Simulation summary

According to PBEsol, AlAs2GaIn4Sb4 in #8 (+0.5% (010) biaxial strain) has a volume of 30.6 Å³/atom.

At the SevenNet-l3i5 (machine-learned potential) level, V3Zn in #25 (remark: doubtful: it relaxed to a cell whose proportions differ from the given one's by over 8%) shows a volume of 14.0 Å³/atom.

According to PBE, FeMnNi6 in #123 (+0.75% (001) biaxial strain) has a strain normal to the (001) plane of -0.841 %.

At the PET-OMat-S (machine-learned potential) level, Ag2CdGeNi2 in #187 shows a bulk modulus of 112 GPa.